Crystal	Symmetry	Functional	Result
Nb$_{3}$C$_{2}$	P4/mbm	PET-OMAD-S (machine-learned potential)	elastic constant C$_{44}$ 121.0 GPa; max. Γ phonon freq. (computed cell) 557.5 cm⁻¹; Hill-averaged Poisson ratio 0.288; aggregate compressional wave velocity V$_{P}$ 7.176 km s⁻¹; v$_{t}$ (polycrystal) 3.913 km s⁻¹; Debye temperature from elastic constants 570.7 K
In$_{2}$GaAlSb$_{4}$	P$\bar{4}$2m	PET-OMAD-S (machine-learned potential)	elastic constant C$_{44}$ 30.33 GPa; Hill-averaged Poisson ratio 0.275; hardness (Vickers, empirical estimate) 3.506 GPa
TaNbCN	P$\bar{6}$	PET-OMat-S (machine-learned potential)	elastic constant C$_{44}$ 152.0 GPa; Hill-averaged Poisson ratio 0.273
Mg$_{2}$Zn$_{3}$O$_{5}$	R3m	MACE-MPA-0 (machine-learned potential)	elastic constant C$_{44}$ 38.00 GPa
Hf$_{2}$Zr$_{2}$TiN$_{5}$	R$\bar{3}$m	PET-MAD-S 1.6 (machine-learned potential)	elastic constant C$_{44}$ 175.1 GPa; Hill-averaged Poisson ratio 0.240
Cd$_{5}$S$_{3}$Te$_{2}$	I$\bar{4}$m2	PET-OMat-S (machine-learned potential)	elastic constant C$_{44}$ 21.16 GPa
RbKH$_{2}$	R$\bar{3}$m	PET-OMAD-S (machine-learned potential)	elastic constant C$_{44}$ 8.85 GPa; Hill-averaged Poisson ratio 0.204; aggregate compressional wave velocity V$_{P}$ 3.267 km s⁻¹; v$_{t}$ (polycrystal) 1.992 km s⁻¹; Debye temperature from elastic constants 226.6 K
WMoN2	P3m1	PET-MAD-S 1.6 (machine-learned potential)	elastic constant C$_{44}$ 42.60 GPa; Hill-averaged Poisson ratio 0.377; aggregate compressional wave velocity V$_{P}$ 5.520 km s⁻¹; v$_{t}$ (polycrystal) 2.457 km s⁻¹; Debye temperature from elastic constants 362.1 K
ScZnAlO$_{4}$	R3m	MACE-MPA-0 (machine-learned potential)	elastic constant C$_{44}$ 58.71 GPa
CsKSBr3I3	R3m	SevenNet-l3i5+D3(BJ) (machine-learned potential)	elastic constant C$_{44}$ 2.11 GPa; max. Γ phonon freq. (computed cell) 224.6 cm⁻¹
Ta$_{2}$NbC$_{3}$	P$\bar{3}$m1	PET-OMAD-S (machine-learned potential)	elastic constant C$_{44}$ 195.2 GPa; Hill-averaged Poisson ratio 0.285; aggregate compressional wave velocity V$_{P}$ 6.309 km s⁻¹; v$_{t}$ (polycrystal) 3.459 km s⁻¹; Debye temperature from elastic constants 516.7 K
BiSbSe$_{2}$Te	R3m	PET-OMAD-S+D3(BJ) (machine-learned potential)	elastic constant C$_{44}$ 40.63 GPa; Hill-averaged Poisson ratio 0.289